{"compound": "V2Cr3", "space_group": "No. 139", "system": "+0.5% (110) biaxial strain", "method": "PBEsol", "average DOS within approximately ±0.2 eV of the Fermi level [states/eV per atom]": 0.643, "strain energy Es [meV atom⁻¹]": 0.685, "⟨σ∥⟩ (tension positive) [GPa]": 1.765}
{"compound": "CsRbLiInH6", "space_group": "No. 156", "system": "(0001) plane strained biaxially by +1.6%, remaining dimensions unchanged", "method": "r2SCAN", "ε(0)": 10.4}
{"compound": "MnPSe", "space_group": "No. 31", "method": "r2SCAN+rVV10", "V/N [Å3/atom]": 14.4}
{"compound": "Ba2OsBiO6", "space_group": "No. 148", "method": "rev-vdW-DF2+SOC", "remark": "not the ground state", "maximum spin magnetic moment on a single atom [μ_B]": 1.723, "maximum on-site orbital magnetic moment (absolute value) [μ_B]": 0.151}